DFT results

Cs₂RbAsF₆ (Fm3̄m); DFT (LDA) (remark: doubtful: it includes the strain energy of another functional's geometry); formation energy -2.72 eV per atom
Bi₆Te₇S (Cm); r2SCAN+D3(BJ); density ρ 7.704 g cm⁻³; mean NN distance 3.000 Å; cell length a 26.90 Å; unit-cell parameter b 4.636 Å; c 7.547 Å; lattice parameter β (conventional cell) 93.68 °
BaInAuGe2 (I4mm); DFT-r2SCAN; electronic density of states near the Fermi level (within about 0.4 eV) 0.349 states/eV per atom
WRuIr2O8 (Cmm2), neutral O vacancy (site 2 of 4), 24-atom cell; r2SCAN+rVV10; electronic density of states near the Fermi level (within about 0.4 eV) 0.436 states/eV per atom
chalcopyrite CuInS2 (I-42d); WC; calculated energy gap between occupied and unoccupied states 0.020 eV
Mg₂Cd₃Te₅ (magnesium cadmium telluride) (Imm2), (100) slab, 9.2 Å film; DFT-HSE06; ionization potential (IP) 6.05 eV
SnSi₆C (P3m1), germanium-for-tin substitution, 1 in 4; DFT-r2SCAN (remark: doubtful); electronic density of states near the Fermi level (within about 0.4 eV) 0.104 states/eV per atom
Y₂GeCl₂ (P3̄m1); r2SCAN+rVV10; volume per atom 26.2 Å³ per atom
SrMn₂F₆ (strontium manganese fluoride) (P3̄1m), (101̄1) slab, 14.0 Å film; r2SCAN+rVV10 (remark: doubtful: it includes the strain energy of another functional's geometry); surface formation energy 0.57 J/m2
4Hb-tantalum(IV) selenide, nitrogen-for-selenium substitution (site 1 of 2), 1 in 24; rVV10; substitutional energy 0.00 eV
Ga4NP2As (Cm), Te substituting for P (site 2 of 2), 1 in 8; DFT-HSE06; calculated energy gap between occupied and unoccupied states 0.000 eV
BiSbGe2O7 (C2); DFT-HSE06; average nearest-neighbor distance around Bi (CN = 6) 2.369 Å; average nearest-neighbor distance around Sb (CN = 6) 2.304 Å
Mo₂Ni intermetallic (I4/mcm), (101) slab, 7.4 Å film; DFT-r2SCAN; electronic density of states near the Fermi level (within about 0.2 eV) 1.048 states/eV per atom
Sc₆Co₃As₂P (C2); SevenNet-0 (machine-learned potential); vt (polycrystal) 2.298 km s⁻¹; elastic Debye temperature θD 298.7 K
BaPd2Au (R-3m), (11-20) surface, 11.6 Å film; DFT-HSE06; WF 3.47 eV
FeCo₄Ni₂ intermetallic (R3m), (112̄0) slab, 6.1 Å film; DFT-PBEsol; net magnetic moment μ 1.58 μ_B/atom
CoRhF₆ (cobalt rhodium fluoride) (R3̄), (112̄0) slab, 12.4 Å film; DFT-HSE06; highest spin magnetic moment among all atomic sites 3.294 μB
Hf₂Ta₂SSe₇ (P3m1), neutral native tantalum interstitial, 36-atom cell; rev-vdW-DF2; electronic density of states near the Fermi level (within about 0.4 eV) 0.482 states/eV per atom
CaNiIn₄ intermetallic (Cmcm), (110) slab, 4.2 Å film; DFT (LDA) (remark: doubtful: it includes the strain energy of another functional's geometry); surface formation energy 1.02 J/m2
YScPd₂ intermetallic (P4/mmm), (110) slab, 4.7 Å film; DFT-r2SCAN; calculated band gap 0.00 eV
tin(II) sulfide (Cmc2₁), sheet, 3 layers; DFT (LDA); ionization potential (IP) 4.85 eV [experiment: SnS (Pnma): ionisation energy = 4.71 eV (single crystal, 300 K, XPS)]
BaNbRhO₆ (barium niobium rhodium oxide) (P312), (112̄0) slab, 10.5 Å film; DFT-HSE06; CBM depth below vacuum 5.19 eV
TiTaMoAl intermetallic (P4mm), niobium-for-tantalum substitution, 1 in 8; PET-OMAD-S (machine-learned potential); substitutional energy 0.05 eV
Mg3Lu4Co2 (P2/m); OFR2; electronic density of states near the Fermi level (within about 0.4 eV) 0.843 states/eV per atom
SrCaAg₂ intermetallic (P4/mmm), (110) slab, 5.3 Å film; DFT-HSE06; calculated band gap 0.00 eV
pilsenite (Bi₄Te₃), yttrium-for-bismuth substitution (6-fold site), 1 in 16; PET-OMAD-S (machine-learned potential); substitutional energy -2.60 eV
Y₄Au₃Zn intermetallic (P4/mmm), (110) slab, 10.1 Å film; HSE12s (remark: doubtful: it includes the strain energy of another functional's geometry); surface formation energy 1.07 J/m2
TiV₂C₂ (titanium vanadium carbide), (11-20) film, about 7 Å thick (on the ordered crystal's own axes), with Zr for the outermost Ti; DFT-HSE06; net magnetic moment μ 0.18 μ_B/atom
LaYNi₄Sn₂ intermetallic (P6̄m2), (112̄0) slab, 10.9 Å film; vdW-DF2; calculated band gap 0.00 eV
Hf₂TiInN (hafnium titanium indium nitride) (P4/mmm), neutral titanium vacancy, 30-atom cell, from the pure elements; r2SCAN+SOC; E_f 1.75 eV
Co₃PtAl₄ intermetallic (P4/mmm), germanium-for-aluminum substitution, 1 in 16; DFT-r2SCAN; substitutional energy 1.51 eV
Ti₃GeN (Cmcm), neutral titanium vacancy (15-fold site), 30-atom cell, from the pure elements; DFT-r2SCAN; E_f 3.27 eV